First-principles data

Within BLYP, a (11-20) slab of vanadium mononitride (VN) (P6<sub>3</sub>mc) (film 5.9 angstroms in thickness) is found to have a workfunction of 3.87 eV. In experiments on VN (Fm-3m), the work function is 2.75 eV (thermionic emission).
Within RPBE, a (11-20) slab of intermetallic CoPdNi (P3m1) (film 3.9 angstroms in thickness) is found to have a workfunction of 4.15 eV.